Calculated properties

## KAsO₃ (P2₁2₁2₁, #19)
r²SCAN results
incompressibility: 23 GPa